Crystal & Symmetry & Theory & Minimum vertical band gap from one-shot GW with spin-orbit coupling [eV] & Calculated energy of the minimum direct gap above Eg in G₀W₀ with SO coupling [eV] \\
\hline
Ba2ZnS3 & Pnma & G₀W₀@r2SCAN (with r2SCAN's spin-orbit coupling added) & 3.50 & 0.00 \\
Si(BO3)F & R3 & G₀W₀@r2SCAN & 10.65 & 0.20 \\
BaY6Si3B6O24F2 & P3m1 & G₀W₀@r2SCAN (with r2SCAN's spin-orbit coupling added) & 8.18 & 0.03 \\
BeTe & F-43m & G₀W₀@r2SCAN (with r2SCAN's spin-orbit coupling added) & 4.74 & 1.80 \\
CaB3O5(OH) & Pna2_1 & G₀W₀@r2SCAN & 9.04 & 0.07 \\
MgAl2SiAs4 & Cmcm & G₀W₀@r2SCAN (with r2SCAN's spin-orbit coupling added) & 2.48 & 0.28 \\
BeAl2C2 & R3m & G₀W₀@r2SCAN & 2.66 & 0.80 \\
SrIn2AsP & P6_3mc & G₀W₀@r2SCAN (with r2SCAN's spin-orbit coupling added) & 0.75 & 0.00 \\
HgP2 & P6_3/mmc & G₀W₀@r2SCAN (with r2SCAN's spin-orbit coupling added) & 0.93 & 0.17 \\
chalcopyrite ZnGeN2 & - & G₀W₀@r2SCAN (with r2SCAN's spin-orbit coupling added) & 3.21 & 0.00 \\
Li2I3 & C2/m & G₀W₀@r2SCAN (with r2SCAN's spin-orbit coupling added) & 3.67 & 0.40 \\
Ba3Be4Si4B4O21 & Pmn2_1 & G₀W₀@r2SCAN (with r2SCAN's spin-orbit coupling added) & 9.56 & 0.06 \\
Bi2(SeO3)2(SeO4) & C2/c & G₀W₀@r2SCAN (with r2SCAN's spin-orbit coupling added) & 5.48 & 0.06 \\
MgZrN2 & I41/amd & G₀W₀@r2SCAN (with r2SCAN's spin-orbit coupling added) & 1.64 & 0.00 \\
Pb2GeTa4O13 & P1 & G₀W₀@r2SCAN (with r2SCAN's spin-orbit coupling added) & 4.02 & 0.04 \\
Cs3AlBi2 & P2_1/c & G₀W₀@r2SCAN (with r2SCAN's spin-orbit coupling added) & 1.35 & 0.07 \\
BaHg2As2 & I4_1/amd & G₀W₀@r2SCAN (with r2SCAN's spin-orbit coupling added) & 1.37 & 0.05 \\
Zn2SiO4 phase II & - & G₀W₀@r2SCAN (with r2SCAN's spin-orbit coupling added) & 5.73 & 0.12 \\
ThTe2O6 & Pbcn & G₀W₀@r2SCAN (with r2SCAN's spin-orbit coupling added) & 4.74 & 0.28 \\
MgP2 & Pna21 & G₀W₀@r2SCAN & 2.56 & 0.26 \\
Sr4Be2GeSi3O14 & Cm & G₀W₀@r2SCAN (with r2SCAN's spin-orbit coupling added) & 7.90 & 0.20 \\
ZnBe2Te3 & P3m1 & G₀W₀@r2SCAN (with r2SCAN's spin-orbit coupling added) & 3.45 & 0.83 \\
BaV2O6 & Ccce & G₀W₀@r2SCAN (with r2SCAN's spin-orbit coupling added) & 4.17 & 0.00 \\
Ca2H2O & P-3m1 & G₀W₀@r2SCAN & 6.34 & 1.94 \\
BaSn3S4 & R3 & G₀W₀@r2SCAN (with r2SCAN's spin-orbit coupling added) & 2.50 & 0.15 \\
wurtzite MgS & P6_3mc & G₀W₀@r2SCAN & 5.60 & 0.00 \\
HgZnS2 & I-42d & G₀W₀@r2SCAN (with r2SCAN's spin-orbit coupling added) & 1.75 & 0.00 \\
rutile SnO2 & P4_2/mnm & G₀W₀@r2SCAN (with r2SCAN's spin-orbit coupling added) & 3.41 & 0.00 \\
NaMg2AlS4 & Pmn2_1 & G₀W₀@r2SCAN & 5.72 & 0.06 \\
TaON & C2/m & G₀W₀@r2SCAN (with r2SCAN's spin-orbit coupling added) & 3.69 & 0.20 \\
PtGeS & P2_13 & G₀W₀@r2SCAN (with r2SCAN's spin-orbit coupling added) & 1.83 & 0.30 \\
Cd2Ge2AsP3 & Pc & G₀W₀@r2SCAN (with r2SCAN's spin-orbit coupling added) & 1.49 & 0.00 \\